Computed values

Fe2SnCl6 (C2/m) was studied in r2SCAN+U, where its electron density of states mass equals 8.4 m_e, its effective density of conduction states at 300 K equals 6.1e+20 per cm³, its distance to the next conduction band of its spin equals 0.15 eV, its hole mass equals 1.8 m_e, its hole density of states mass equals 3.0 m_e and its effective density of valence states at 300 K equals 1.3e+20 per cm³. Within r2SCAN+rVV10, HgK₂Cs₂Sb₂ (No. 166) is found to have an electron density of states mass of 0.30 m_e, an effective density of conduction states at 300 K of 4.2e+18 per cm³, a distance to the next conduction band of 1.13 eV, a hole mass of 1.5 m_e, a hole density of states mass of 3.7 m_e and an effective density of valence states at 300 K of 1.8e+20 per cm³.